Calculations on CuSn3O4 (copper tin oxide) (Pmm2) with rVV10 yield a bulk modulus of 36 GPa.
Calculations on CdHgSSe (P3m1) with PET-OMat-S (machine-learned potential) yield a bulk modulus of 46 GPa.
With PBEsol, we obtain for Zn4SeS3Cl4 (P1) a bulk modulus of 19 GPa.
With PBEsol, we obtain for Mn4Al4Si3Ge (I4mm) a bulk modulus of 148 GPa.
With PBEsol, we obtain for BaRhCoP2 (barium rhodium cobalt phosphide) (I-4m2) a bulk modulus of 95 GPa.
With MACE-MPA-0 (machine-learned potential), we obtain for PtNi2Si4 (platinum nickel silicide) (R-3m) a bulk modulus of 168 GPa.
With LDA, we obtain for CaMg2P2 (P-3m1) a bulk modulus of 65 GPa.
Calculations on Li2PbGeCl6 (R3) with PBEsol yield a bulk modulus of 19 GPa.
Calculations on the V-Ru-In compound V2Ru3In (P4/mmm) with PBEsol yield a bulk modulus of 218 GPa.
Calculations on AgCuZnAl (F-43m) with HSE06 yield a bulk modulus of 106 GPa.
Calculations on CaPbTeBr2 (P2/m) with optB88-vdW yield a bulk modulus of 22 GPa.
Calculations on ScZn2SbS5O (P1) with MACE-MPA-0 (machine-learned potential) yield a bulk modulus of 74 GPa.
Calculations on the Sc-Rh-Ga compound ScRhGa (P-6m2) with HSE06 yield a bulk modulus of 132 GPa.
With MACE-MPA-0 (machine-learned potential), we obtain for NaLa2RbTe4 (P2/m) a bulk modulus of 25 GPa.
Calculations on Ca3PN3 (P4/mmm) with PET-MAD-S 1.6 (machine-learned potential) yield a bulk modulus of 87 GPa.
Calculations on La3SnO (lanthanum tin oxide) (Pm-3m) with AM05 yield a bulk modulus of 76 GPa.
With MACE-MPA-0 (machine-learned potential), we obtain for V3CrB8 (vanadium chromium boride) (P6/mmm) a bulk modulus of 307 GPa.
With rVV10, we obtain for C3BrN (P21/m) (remark: doubtful: it relaxed to a cell whose proportions differ from the given one's by over 8%) a bulk modulus of 16 GPa.
Calculations on ScCoFeGe2 (scandium cobalt iron germanide) (I-4m2) with HSE06 yield a bulk modulus of 153 GPa.
With MACE-MPA-0 (machine-learned potential), we obtain for MgCdZn3SSe4 (Cm) a bulk modulus of 51 GPa.
With PBEsol, we obtain for TiPt2Ga (P63/mmc) a bulk modulus of 202 GPa.
Calculations on ZrMnCoGe (zirconium manganese cobalt germanide) (F-43m) with PBEsol yield a bulk modulus of 199 GPa.
With SevenNet-0 (machine-learned potential), we obtain for TiAuSi2 (titanium gold silicide) (P4/mmm) (remark: doubtful: it relaxed to a cell whose proportions differ from the given one's by over 8%) a bulk modulus of 123 GPa.
Calculations on NiSe6Br2 (P-1) with rVV10 yield a bulk modulus of 23 GPa.